Ta2CuCo3Al3 (Amm2, orthorhombic) / PBEsol / ΔHf -0.30 eV/atom
NiSn2 (Pnma, orthorhombic) / MACE-MPA-0 (machine-learned potential) / ΔHf -0.15 eV/atom
Li6TaNbO8 (Pm, monoclinic) / SevenNet-l3i5 (machine-learned potential) / ΔHf -2.43 eV/atom
Hf4AuGeN2 (P-6m2) / r2SCAN+SOC (remark: doubtful: it includes the strain energy of another functional's geometry) / ΔHf -1.20 eV/atom
Ru5AuGa6 (Immm, orthorhombic) / r2SCAN / ΔHf -0.33 eV/atom
Cr2MoCo5 (Cmmm, orthorhombic) / optB88-vdW (remark: doubtful: it includes the strain energy of another functional's geometry) / ΔHf 0.06 eV/atom
Sr3Co2O4Cl2 (I4/mmm, tetragonal) / r2SCAN / ΔHf -2.27 eV/atom
TaNb3Co12 (Im-3m) / MACE-MPA-0 (machine-learned potential) / ΔHf -0.17 eV/atom
Fr3KBr3Cl (Amm2, orthorhombic) / PET-MAD-S 1.6+D3(BJ) (machine-learned potential) (remark: doubtful: it relaxed to a cell whose proportions differ from the given one's by over 8%) / ΔHf -2.06 eV/atom
TiPdNiAu (I-4m2, tetragonal) / optB86b-vdW (remark: doubtful: it includes the strain energy of another functional's geometry) / ΔHf -0.48 eV/atom
TiSiC2 (P-4m2, tetragonal) / MACE-MPA-0 (machine-learned potential) / ΔHf 0.00 eV/atom
Hf3ZrSe6Te2 (Cm, monoclinic) / r2SCAN+D3(BJ) / ΔHf -1.41 eV/atom
Li6P2Te7Se (Pm, monoclinic) / BLYP / ΔHf -0.61 eV/atom
Nb2MnSi2 (P4/mbm, tetragonal) / BEEF-vdW (remark: not the ground state; doubtful: it includes the strain energy of another functional's geometry) / ΔHf -0.56 eV/atom
Ca2MgPd2 (Immm, orthorhombic) / r2SCAN / ΔHf -0.66 eV/atom
WPtAu (P4/nmm, tetragonal) / r2SCAN / ΔHf -0.12 eV/atom
AuSbS2 (P-1, triclinic) / r2SCAN+SOC (remark: doubtful: it includes the strain energy of another functional's geometry) / ΔHf -0.17 eV/atom
Hf4Ir3RhCo4Ga4 (P-43m, cubic) / PET-OMat-S (machine-learned potential) / ΔHf -0.65 eV/atom
HfZrTaSe6 (Cm, monoclinic) / r2SCAN+D3(BJ) / ΔHf -1.32 eV/atom
YZnGa3 (I4mm, tetragonal) / r2SCAN / ΔHf -0.46 eV/atom
TiNbTa4Ni2Al16 (Fmm2) / PBEsol / ΔHf -0.24 eV/atom
Zr3C2O (C2/m) / PBEsol / ΔHf -1.62 eV/atom
SrPd4Si2 (P42/mnm) / PET-OMAD-S (machine-learned potential) / ΔHf -0.76 eV/atom
Ti3Ni (P63/mmc, hexagonal) / RPA@PBEsol (remark: doubtful: it includes the strain energy of another functional's geometry) / ΔHf -0.04 eV/atom
Ru2Al3Ga (C2, monoclinic) / r2SCAN / ΔHf -0.70 eV/atom
Hf2ZrTiO2 (C2/m) / HSE06 (remark: doubtful: it includes the strain energy of another functional's geometry) / ΔHf -1.82 eV/atom
InAlGa3Sb5 (Cm, monoclinic) / HSE06 (remark: doubtful: it includes the strain energy of another functional's geometry) / ΔHf -0.24 eV/atom
InAlS2 (P-1, triclinic) / r2SCAN / ΔHf -0.97 eV/atom
Ca2Au3Al4Si2 (Cmmm) / r2SCAN / ΔHf -0.63 eV/atom
Fe3Co5Pt (Imm2, orthorhombic) / PET-OMat-S (machine-learned potential) / ΔHf -0.01 eV/atom
La6NbO12 (R-3, rhombohedral) / optPBE-vdW (remark: doubtful: it includes the strain energy of another functional's geometry) / ΔHf -3.51 eV/atom
Ba3LaY3O9 (R3, rhombohedral) / AM05 (remark: doubtful: it includes the strain energy of another functional's geometry) / ΔHf -3.25 eV/atom